Compound & System & Functional & Remark & Result \\
\hline
an adlayer of chd on Rh(100) & 1.16 nm² cell, chd: 1,3-cyclohexadiene & r2SCAN+rVV10//rev-vdW-DF2 & not checked against measurements; at best metastable in rev-vdW-DF2; a forced packing, past saturation & average E$_{ads}$ at 5.2 adsorbates/nm², negative for exothermic adsorption -0.60 eV \\
an adlayer of AlF on Ir(100) & 1.19 nm² cell & RPBE//rev-vdW-DF2 & not checked against measurements & average E$_{ads}$ at 13.4 adsorbates/nm², negative for exothermic adsorption -3.17 eV \\
CH$_{3}$ adsorbates on η2-CuAl(001) with Al/Cu termination, b < c < a axis convention & 1.23 nm² cell & optB88-vdW//rev-vdW-DF2 & not checked against measurements & average E$_{ads}$ at 0.8 adsorbates/nm², negative for exothermic adsorption -2.50 eV; average E$_{ads}$ at 4.1 adsorbates/nm², negative for exothermic adsorption -2.42 eV; average E$_{ads}$ at 5.7 adsorbates/nm², negative for exothermic adsorption -2.33 eV; average E$_{ads}$ at 8.1 adsorbates/nm², negative for exothermic adsorption -2.22 eV; average E$_{ads}$ at 8.9 adsorbates/nm², negative for exothermic adsorption -2.03 eV \\